When tetragonal copper cobalt selenide (CuCoSe2) (space group P-4m2, #115) is calculated with r2SCAN+rVV10 (remark: not the ground state; doubtful), the wavenumber of the lowest-lying optical phonon at the Brillouin zone centre (negative if imaginary) is 109.2 1/cm.
When monoclinic cesium gold copper telluride (Cs2AuCuTe2) (space group C2/m, #12) is calculated with GGA-PBEsol, the wavenumber of the lowest-lying optical phonon at the Brillouin zone centre (negative if imaginary) is 14.09 1/cm.
We ran GGA-PBEsol on monoclinic Y2Li2SiS6 (space group Cc, #9) and found that its wavenumber of the lowest-lying optical phonon at the Brillouin zone centre (negative if imaginary) is 48.36 1/cm.
We ran SevenNet-l3i5 (machine-learned potential) on orthorhombic strontium calcium indium nitride (SrCaInN) (space group Cmcm, #63) and found that its wavenumber of the lowest-lying optical phonon at the Brillouin zone centre (negative if imaginary) is 25.43 1/cm.
We ran PET-MAD-S 1.6 (machine-learned potential) on Ti8Ge (space group I4/mmm) and found that its wavenumber of the lowest-lying optical phonon at the Brillouin zone centre (negative if imaginary) is 127.3 1/cm.
We ran PET-OMAD-S+D3(BJ) (machine-learned potential) on tetragonal ordered Hg0.25Zn0.75Te (space group I-42m, #121) and found that its wavenumber of the lowest-lying optical phonon at the Brillouin zone centre (negative if imaginary) is 31.64 1/cm.
When orthorhombic Co-Pt-Mn compound CoPt6Mn5 (space group Cmmm, #65) is calculated with PET-OMat-S (machine-learned potential), the wavenumber of the lowest-lying optical phonon at the Brillouin zone centre (negative if imaginary) is 72.70 1/cm.
We ran r2SCAN+D3(BJ) on triclinic C8H12O4 (space group P-1, #2) and found that its wavenumber of the lowest-lying optical phonon at the Brillouin zone centre (negative if imaginary) is 83.77 1/cm.